DFT results

With one-shot HSE06 on r2SCAN+rVV10 orbitals and geometries, we obtain for a free-standing HfO2 slab (parent phase: antipolar orthorhombic Pbca, orientation: (100), cation layers: 5) (indexed on a 10.0 × 5.2 × 5.0 Å cell, bare) (remark: not checked against measurements; the k-mesh can miss a band edge) an ionization energy of the surface with the higher vacuum level of 8.19 eV, an IP (surface with the lower vacuum level) of 7.95 eV, a depth of the conduction band minimum below the higher of the two surface vacuum levels of 2.70 eV, an electron affinity of the surface with the lower vacuum level of 2.45 eV and a computed electronic band gap (counting any surface states) of 5.5 eV.

With HSE06 on r2SCAN geometries, we obtain for an O atom (bonded to 4 In; 3.57 Å from the defect) at interstitial H (charge -1; as H on metal; nearest metals In at 1.9 Å, In at 2.0 Å, In at 2.9 Å, In at 3.0 Å and In at 3.2 Å) in In2O3 in the amorphous phase (remark: such values missed their lab check; a learned potential made the glass; usually not the lowest form at this charge) a ¹⁷O QCC (C_Q) of 2.96 MHz.

Calculations on Si on W's site paired with one W vacancy in W5Si3 [No. 140] with r2SCAN (remark: this method missed its lab check on diffusion in compounds; a lower path may exist) yield a basal-plane migration energy of 4.03 eV, an activation energy for diffusion in the basal plane (formation + migration), stoichiometric crystal at 300 °C of 6.69 eV, an activation energy for basal migration, measured from the lowest-lying metastable configuration on the path of 3.89 eV, a migration energy along the c axis of 3.28 eV, an activation enthalpy for diffusion parallel to c, ΔHf + ΔHm, at stoichiometry and 300 °C of 5.95 eV and a c-direction migration barrier Em (reference: lowest metastable intermediate on the path) of 3.15 eV.

Calculations on an O atom (bonded to 1 In and 2 Ga; to 1 In, 2 Ga and 1 Zn without the defect; 2.63 Å from the defect) at interstitial H (charge -1; as H on metal; nearest metals Zn at 1.6 Å, In at 1.8 Å, In at 3.4 Å, In at 3.4 Å and Zn at 3.4 Å) in amorphous InGaZnO4 (cooled at 3 K/ps) with HSE06 on r2SCAN geometries (remark: such values missed their lab check; a learned potential made the glass; usually not the lowest form at this charge; includes a lasting rearrangement of the glass) yield a ¹⁷O QCC (C_Q) of 4.36 MHz.

With r2SCAN, we obtain for cleavage on the (0001) plane of SiO2 [P3121] (α-quartz structure, cut between atomic planes 0.54 Å apart, with O outermost on both sides) a normal traction Tn at rigid opening δ = 0.15 Å of 33.2 GPa, a normal traction Tn at rigid opening δ = 0.3 Å of 50.4 GPa, a normal traction Tn at rigid opening δ = 0.45 Å of 56.6 GPa, a normal traction Tn at rigid opening δ = 0.5 Å of 56.9 GPa, a normal traction Tn at rigid opening δ = 0.6 Å of 55.9 GPa and a normal traction Tn at rigid opening δ = 0.8 Å of 49.4 GPa.

Calculations on tetragonal (P42/nmc) HfO2 doped with 6.25 at.% Ti (cation basis) (clamped to the polar phase's (111) plane at -1% biaxial strain, in its own lowest orientation, one quasi-random Hf30Ti2O64 cell) with PBEsol (remark: not checked against measurements; the tetragonal cell is distorted, and is tetragonal only on average) yield an ε∞ (mean) of 5.21.

With r2SCAN on HSE06 geometries, we obtain for Mg on Si's site next to O on N's site in β-Si3N4 [P63/m] (charge 0, spin 1/2, on the N site with 3 Si at a mean 1.74 Å, about C1 symmetry, nucleus: Si with 4 N at 1.72 to 1.74 Å, 1.74 Å from the atom with the most spin, the lower in isotropic coupling's size of 2 such) a ∫(ρ↑ − ρ↓) dV over the atom's Voronoi cell of 0.003 electrons.

Calculations on wurtzite AlN with Mg on 25% of the cation sites and Ta on 12.5% of the cation sites ((0001) film at +1% biaxial strain, one quasi-random Al30Mg12Ta6N48 cell, single domain) with r2SCAN (remark: the same calculation in r2SCAN+rVV10 missed its lab check) yield a piezoelectric modulus d33,f of a laterally clamped film along the surface normal of 11.07 pm/V.

With harmonic transition-state theory on rev-vdW-DF2, we obtain for the reaction Rh(acac)(cod)* → Rh(acac)* + cod* on Rh(111) precovered with 10.2 Si per nm² (1.57 nm² cell, acac: acetylacetonate, cod: 1,5-cyclooctadiene) (remark: this method missed its lab check on clean surfaces' barriers; a bond is so stretched that an adsorbate may be little more than its pieces; an adsorbed state may be short-lived; the barrier may be far too high, as the path may not begin at the reactant's lowest pose; the surface itself rearranges; only an estimate, as no saddle converged; may be too fast, as any rise to the separated fragments isn't counted) a lg(k_fwd/s⁻¹) at 200 °C of -5.0, a lg(k_fwd/s⁻¹) at 300 °C of -1.7 and a lg(k_fwd/s⁻¹) at 400 °C of 0.6.

With RPBE//rev-vdW-DF2, we obtain for N2 adsorbed on Al-terminated RuAl(100) (remark: the same calculation in rev-vdW-DF2 missed its lab check) an E_ads (negative if bound) of 0.11 eV and a formation energy referenced to gas-phase NH3 and H2 of 1.72 eV.

Calculations on the gas-phase reaction Ga(dmae) → Ga + dmae (dmae: 2-dimethylaminoethoxo) with a collision-limit estimate on r2SCAN-D4//PBE0-D3(BJ) (remark: not checked against measurements) yield a log10(k∞,max/s⁻¹) at 200 °C of -27.1, a log10(k∞,max/s⁻¹) at 300 °C of -19.4 and a log10(k∞,max/s⁻¹) at 400 °C of -13.9.

Calculations on interstitial O in a non-crystalline In-Ga-Zn mixed oxide (In:Ga:Zn = 2:1:2 by moles of metal) (at a site where it rests at charge 0 as a peroxide ion, with O bonded to Zn at 2.00 Å, In at 2.14 Å, and O bonded to Zn at 1.93 Å, In at 2.27 Å) with HSE06 (remark: a learned potential made the glass; not checked against measurements, and a related check on crystals missed; a single hole may be bound too weakly; one site in one model) yield a (0/1-) defect level below the bottom of the conduction band of -0.09 eV, a (1-/2-) defect level below the bottom of the conduction band of 0.79 eV, an acceptor ionization energy (0/1-) of 2.41 eV and a (1-/2-) defect level above the top of the valence band of 1.52 eV.

Calculations on NF3 adsorbed on the clean W(110) surface (coverage 0.88 per nm², intact) with r2SCAN+rVV10 (remark: at best metastable, as a reacted form is lower in r2SCAN+rVV10) yield a Bader net charge on the adsorbed molecule or its fragments of -0.18 e and an adsorption-induced work function change of -0.22 eV.

Calculations on the reaction Si-N + H2O → Si-OH + H-N of one molecule with one Si-N bond in Si2N2O glass (lowest found in a search over such bonds) with PBE0-D3(BJ) on r2SCAN+rVV10 geometries (remark: barely checked against measurements; a learned potential made the glass; probably about 0.2 eV too low, to judge by coupled cluster on molecules) yield a reaction barrier measured from the free molecule and the empty glass of -0.03 eV.

Calculations on an O atom (bonded to 3 Ga; 2.68 Å from the defect) at an O vacancy holding two H (charge 0; as two H on metals; the missing O was bonded to 3 Ga; nearest metals Ga at 1.7 Å, Ga at 1.9 Å, Ga at 2.1 Å, Ga at 2.9 Å and Ga at 3.2 Å) in Ga2O3 in the amorphous phase with r2SCAN (remark: such values missed their lab check; a learned potential made the glass) yield a ¹⁷O QCC (C_Q) of 5.70 MHz and an EFG asymmetry parameter η of 0.61.

Calculations on N hopping along the Rh/TiN coincidence interface (Rh(111) ∥ TiN(111), Ti-terminated) (matched at 16:13 surface cells, rotated by 13.9°, TiN strained by -0.4% and -0.4%) with PBEsol (remark: the same calculation in r2SCAN missed its lab check; an idealized interface) yield an Arrhenius activation energy for diffusion along [-101], including any point-defect formation term of 2.11 eV, an Arrhenius activation energy for diffusion along [1-21], including any point-defect formation term of 2.11 eV, an activation energy in the easiest direction minus the bulk value of 0.71 eV and an activation energy in the easiest direction minus the bulk value, plus the segregation energy of -1.32 eV.